DFT results

Q: What does PBE give for trigonal ordered MgS0.5Se0.5 (P3m1) (pressurized to 4 GPa)?
A: The lattice parameter along the a axis is 4.062 angstrom, the unit-cell edge length c is 6.502 angstrom, the mass per unit volume is 2.853 g/cm³, the average nearest-neighbor distance is 2.443 angstrom, the minimum first-shell coordination distance d_min of Se is 2.504 angstrom and the longest Se bond length in the first coordination shell is 2.542 angstrom.